compound, symmetry, system, method, density of states within about 0.4 eV of the Fermi energy [states/eV per atom]
Ir₃LaB₂, P6/mmm, "barium incorporated on the lanthanum sublattice (BaLa), x_Ba = 16.7%", DFT-PBEsol, 0.366
Si₄CGe₃, R3m, -, GFN1-xTB (tight binding), 0.146